First-principles data

compound & symmetry & theory & unit-cell edge length a [Å] & unit-cell parameter c [Å] & density [g/cm3] & average nearest-neighbour interatomic distance [Å] & minimum first-shell coordination distance d_min of Fe [Å] & maximum distance from Fe to its first-shell neighbors [Å] \\
\hline
FeAl2F9 & P-3m1, #164 & PBE & 5.289 & 6.507 & 2.958 & 1.841 & 1.952 & 1.952 \\